DFT results

[HSE06 on r²SCAN+rVV10 geometries] monolayer PtSe2 on a polar monolayer of α-In2Se3-type Ga2S3, 1×1 on 1×1 cells, the polar layer strained to fit, the polar layer's dipole towards PtSe2, which lies on its fourfold side (remark: not checked against measurements): Ev(PtSe2) − Ev(polar layer) = 0.105 eV, valence-band maximum (VBM) energy of PtSe2 aligned to the vacuum beneath the polar layer = -7.543 eV, conduction band offset ΔEc (PtSe2 minus polar layer) = -0.511 eV, ECB of PtSe2 on the vacuum scale (zero in the vacuum beneath the polar layer) = -5.577 eV
[HSE] a stack of pseudomorphic Ge on Si(001), interface 1 (remark: this method missed its lab check): valence band offset (VBM of Ge less that of Si) = 0.96 eV
[HSE06+D3(BJ)] stack of amorphous Al2O3 on monolayer WSe2, the stack's interface 2 (remark: one small model of the interface; this method missed its lab check): valence band offset (VBM of monolayer WSe2 less that of amorphous Al2O3) = 2.20 eV, conduction band offset (CBM of amorphous Al2O3 less that of monolayer WSe2) = 1.49 eV
[HSE06 on r²SCAN+rVV10 geometries] monolayer H-MoTe2 on a polar monolayer of α-In2Se3-type Ga2S3, 1×1 on 1×1 cells, the polar layer strained to fit, the polar layer's dipole away from H-MoTe2, which lies on its sixfold side (remark: not checked against measurements): valence band offset (H-MoTe2's edge minus the polar layer's) = 2.122 eV, valence band edge of H-MoTe2 relative to the vacuum below the polar layer = -3.583 eV, conduction band offset (H-MoTe2's edge minus the polar layer's) = 0.928 eV, conduction band edge of H-MoTe2 relative to the vacuum below the polar layer = -2.051 eV
[r²SCAN+rVV10] BN monolayer supported on a polar α-In2Se3-like Ga2Se3 monolayer, √7×√7 on √3×√3 cells, rotated by 11°, the polar layer strained to fit, the polar layer's dipole away from BN, which lies on its sixfold side (remark: not checked against measurements): Ev(BN) − Ev(polar layer) = 0.225 eV, valence-band maximum (VBM) energy of BN aligned to the vacuum beneath the polar layer = -4.976 eV, conduction band offset ΔEc (BN minus polar layer) = 4.199 eV, ECB of BN on the vacuum scale (zero in the vacuum beneath the polar layer) = 0.394 eV
[TASK] HfO2 on Si(001) with a SiO2 interlayer, interface 4, the lower (001) face of Si against SiO2 (remark: one small model of the interface; the same calculation in HSE06 missed its lab check): valence band edge of Si relative to that of amorphous SiO2 = 3.57 eV, CB offset for electrons in silicon at the barrier of amorphous SiO2, EC(a-SiO2) − EC(Si) = 3.93 eV
[TASK] a stack of amorphous ZrO2 on amorphous Al2O3, interface 1 (remark: one small model of the interface; the same calculation in HSE06 missed its lab check): VB offset (positive when the VBM of a-ZrO2 lies above that of a-Al2O3) = -0.02 eV, E_CBM(a-Al2O3) − E_CBM(a-ZrO2) = 1.47 eV
[HSE] stack of Al2O3 on In-terminated InP(001), interface 2, the lower cation-terminated (001) face of InP against Al2O3 (remark: one small model of the interface; this method missed its lab check): hole barrier from InP into amorphous Al2O3 (VBM of InP minus VBM of amorphous Al2O3) = 1.31 eV, conduction-band discontinuity ΔEc, amorphous Al2O3 minus InP = 2.81 eV